DFT results

crystal & space group & system & method & remark & result & observed \\
\hline
hexagonal TaFeGe & P6$_3$mc, no. 186 & (11$\bar{2}$0) slab, 4.1 Å thick layer & HSE & - & D(E) averaged from about 0.2 eV below to about 0.2 eV above E$_F$ 0.331 states/eV per atom; DOS spin polarization near E$_F$ 23.99 %; largest local spin magnetic moment μ$_{spin}$ 3.158 μ_B & - \\
orthorhombic V$_4$C$_2$Si & Cmcm, no. 63 & - & HSE & - & D(E) averaged from about 0.4 eV below to about 0.4 eV above E$_F$ 0.405 states/eV per atom & - \\
ceria (CeO$_2$) & Fm$\bar{3}$m, no. 225 & H$_{\mathrm{O}}$, 1 in every 32 substituted & GGA-PBEsol & - & substitutional energy 3.41 eV & - \\
monoclinic As$_2$Se$_3$ & C2/m, no. 12 & - & PET-OMat-S+D3(BJ) (machine-learned potential) & - & formation energy from the elements -0.13 eV atom⁻¹ & As2Se3 (phase not stated): formation enthalpy = -24.5 kcal/mol (298 K) \\
Pt5PdS12 & C2/m & - & r2SCAN+D3(BJ) & - & atomic volume 19.1 A^3/atom & - \\
monoclinic ScBi$_3$O$_6$ & P2$_1$/c, no. 14 & - & GGA-PBEsol & - & directionally averaged hole effective mass (harmonic mean) 0.905 m_e; isotropic shear modulus μ (Hill approximation) 52.40 GPa; VRH Young's modulus 138.4 GPa; Poisson's ratio (Hill) 0.321; aggregate compressional wave velocity V$_P$ 4.744 km/s & - \\
cubic ScAuCuGa & F$\bar{4}$3m, no. 216 & - & r²SCAN & - & D(E) averaged from about 0.2 eV below to about 0.2 eV above E$_F$ 0.346 states/eV per atom; mean carrier speed at the Fermi energy 6.677 10⁵ m/s & - \\
Ag5ZnSb & P4/mmm & In substituting for Zn, 25% In & GGA-PBEsol & - & a 4.059 angstrom; unit cell dimension c 8.008 angstrom; average nearest-neighbor distance at the 12-coordinate dopant site 2.898 angstrom; atomic volume change ΔΩ/Ω$_0$ 1.421 % & - \\
tetragonal Ta$_5$W$_4$Mo & P4/mmm, no. 123 & - & PET-OMAD-S (machine-learned potential) & - & isotropic shear modulus μ (Hill approximation) 58.32 GPa; VRH Young's modulus 161.3 GPa; c$_{11}$ 310.1 GPa; c$_{12}$ 188.3 GPa; c$_{13}$ 188.3 GPa; c$_{33}$ 312.7 GPa & - \\
MgPbSn2Te4 & P2/m & Bi substituting for Pb, 1 in 4 & GGA-PBEsol & - & calculated energy separation between the highest filled and lowest empty states 0.000 eV & - \\
La3Mn2N5 & Immm & (100) surface, 7.2 Å film & r²SCAN & not the ground state & magnetization M 0.61 μB/atom & - \\
NbW2S3Te3 & Cm & - & optB86b-vdW & - & D(E) averaged from about 0.2 eV below to about 0.2 eV above E$_F$ 0.398 states/eV per atom & - \\